With r2SCAN+D3(BJ), we obtain for a two-dimensional crystal of VMg2Br6 in C2/m, #12 (thickness of 2 layers) a conduction band minimum below the vacuum level of 2.99 eV.
With DFT-PBEsol, we obtain for the TlLi2AsS4(100) surface in I-42m, #121 (t_film = 6.6 Å) a conduction band minimum below the vacuum level of 4.25 eV.
Calculations on the Zn4MgSe5(100) surface in I-4, #82 (t_film = 4.5 Å) with hybrid DFT (HSE06) yield a conduction band minimum below the vacuum level of 3.53 eV.
Calculations on a sheet of InSnTe in R-3m (2 layers) with HSEsol yield a conduction band minimum below the vacuum level of 4.47 eV.
Calculations on the LuYO3(11-20) surface in R3c, #161 (t_film = 11.4 Å) with hybrid DFT (HSE06) yield a conduction band minimum below the vacuum level of 1.86 eV.
With DFT (LDA), we obtain for the zinc oxide(001) surface in Pnma, #62 (t_film = 5.2 Å) a conduction band minimum below the vacuum level of 4.29 eV. Experiment gives ZnO (hexagonal, P63mc) an electron affinity of 4.57 eV.
Calculations on the Ag2SrGeS4(001) surface in I222, #23 (t_film = 3.8 Å) with hybrid DFT (HSE06) yield a conduction band minimum below the vacuum level of 3.30 eV.
Calculations on the (110) surface of Bi3InSe6 in Cmc21 (8.9 Å film) with DFT (r2SCAN) yield a conduction band minimum below the vacuum level of 4.45 eV.
With DFT (r2SCAN), we obtain for the barium tungstate(001) surface in P21/m, #11 (t_film = 14.6 Å) a conduction band minimum below the vacuum level of 3.48 eV.
Calculations on the (100) surface of BaH2TeO2F4 in Pmn21 (16.4 Å film) with hybrid DFT (HSE06) yield a conduction band minimum below the vacuum level of 1.49 eV.
With HSE12s, we obtain for a two-dimensional crystal of SnHf2S6 in P-31m, #162 (thickness of 3 layers) a conduction band minimum below the vacuum level of 5.72 eV.
Calculations on a two-dimensional crystal of Au2MgF8 in C2/m, #12 (1 monolayer) with r2SCAN+D3(BJ) yield a conduction band minimum below the vacuum level of 6.00 eV.